Computed values

| formula | space group | method | result |
|---|---|---|---|
| tetragonal Li2CaSiSe4 | I-42m | r2SCAN+rVV10 | mass per unit volume 3.73 g cm⁻³; ΔE vs. competing phases 7 meV atom⁻¹; cohesive energy 3.96 eV/atom |
| monoclinic Mg5Cd2In5 | C2/m | r2SCAN | mass per unit volume 5.57 g cm⁻³; ΔE vs. competing phases 30 meV atom⁻¹; cohesive energy 1.97 eV/atom; DOS at the Fermi level 0.37 per eV per atom |